DFT results

* SnCd₃STe₃ (P3m1), (112̄0) biaxial strain, ε_∥ = +1.6%, ε_⊥ = 0: DFT-r2SCAN strain-induced change in total energy 3.563 meV per atom, avg. in-plane stress (+ = tension) 1.173 GPa
* La₆UO₁₂ (R3̄), under biaxial strain of +1.5% in the (0001) plane: DFT-PBEsol strain-induced change in total energy 5.411 meV per atom, avg. in-plane stress (+ = tension) 3.460 GPa
* Ni₂AgCu₂Al₅ (C2/m), under biaxial strain of -2.4% in the (010) plane: DFT-r2SCAN (remark: doubtful) strain-induced change in total energy 14.03 meV per atom
* PbSnSe₂ (Amm2), under uniaxial strain of +1% in the [010] direction: DFT (LDA) strain-induced change in total energy 0.496 meV per atom, uniaxial normal stress (compression negative) 0.610 GPa
* CrBi₄Te₇ (C2/m), under biaxial strain of +0.8% in the (010) plane: CHGNet 0.3.0 (machine-learned potential) strain-induced change in total energy 0.262 meV per atom, avg. in-plane stress (+ = tension) 0.157 GPa
* Y₈C₂BiPb₃ (Amm2), under biaxial strain of +1.6% in the (001) plane: PET-MAD-S 1.6 (machine-learned potential) strain-induced change in total energy 6.300 meV per atom, avg. in-plane stress (+ = tension) 2.336 GPa
* MnGa₄ (Im3̄m), under biaxial strain of +1% in the (110) plane: DFT-PBEsol (remark: not the ground state) strain-induced change in total energy 2.228 meV per atom, avg. in-plane stress (+ = tension) 2.123 GPa
* Ca2NCl (R-3m), +4.5% shear strain between [1-100] and [11-20]: DFT (LDA) strain-induced change in total energy 5.838 meV per atom, τ_shear 2.315 GPa